DFT results

1. Sc₃CdO (Pm3̄m, No. 221): phonons alone in r2SCAN, at 300 K r2SCAN electron mean free path at 300 K 9.7 nm
2. ThCr2Si2-type BaRh₂As₂: phonons alone in r2SCAN, at 300 K r2SCAN electron mean free path at 300 K 4.1 nm
3. Ca₂IrH₄ (I4/mmm, No. 139): phonons alone in r2SCAN, at 300 K r2SCAN electron mean free path at 300 K 8.1 nm
4. Pt₂InBi (P6̄m2, No. 187): phonons alone in r2SCAN, at 300 K r2SCAN electron mean free path at 300 K 10.9 nm